Fe5PtCoNi3 [P4mm], -0.8% biaxial strain in the (001) plane / PBEsol / magnetic moment: 1.68 μB per atom
orthorhombic Zn2Be2STe3 [Pmm2] / r2SCAN / hole mass (harmonic mean over directions): 0.318 m_e / median energy of the optical transitions: 5.522 eV
tetragonal Al4CoSc2Ge2 [I4/mmm], -1.2% equibiaxial strain in (100) / HSE06 / calculated band gap: 0.00 eV
rhombohedral Ni9TiZrY [R3m], +1% equibiaxial strain in (0001) / HSE06 / density of states within about 0.4 eV of the Fermi level: 0.641 states/eV per atom / energy relative to the unstrained cell: 2.489 meV/atom / mean in-plane stress, positive in tension: 2.994 GPa
rhombohedral HfLa2SrO6 [R-3] / MACE-MPA-0+D3(BJ) (machine-learned potential) / elastic constant C44: 42.00 GPa / Poisson's ratio (Hill average): 0.265 / longitudinal speed of sound in a polycrystal: 4.947 km/s / transverse speed of sound in a polycrystal: 2.796 km/s / elastic Debye temperature: 367.9 K
Ca2WTiO6 [C2/m] / LDA / formation energy: -3.19 eV per atom
tetragonal NbHfBa2Se6 [P4/mmm] / vdW-DF / density of states within about 0.2 eV of the Fermi level: 0.323 states/eV per atom
C7H6FN3O4S2 [P1], +2.4% biaxial strain in the (001) plane / HSE06+D3 / lattice constant a: 4.975 Å / lattice constant b: 6.365 Å / lattice constant c: 8.767 Å / density: 1.766 g/cm³ / mean distance to the nearest neighbour: 1.228 Å / shortest distance from N to its first shell of neighbours: 1.014 Å
NiAs-type TiSb [P63/mmc] / r2SCAN (remark: without LO-TO splitting) / highest zone-center phonon: 240 cm⁻¹
tetragonal Ti2LaNaO6 [P4/mmm] / r²SCANh / calculated smallest direct gap: 3.481 eV
monoclinic HgK2SiSSe3 [Cm] / r²SCANh / onset of strong absorption (10 per μm): 2.805 eV / reflectance at 589 nm: 19.24 % / refractive index at 589 nm: 2.562 / extinction coefficient at 589 nm: 0.003 / refractive index at 193 nm: 2.151 / extinction coefficient at 193 nm: 1.056
rhombohedral H6VO3F3 [R3m] / PBEsol (remark: doubtful: the gap is so narrow that the bands may be inverted) / electron effective mass: 7.54 electron masses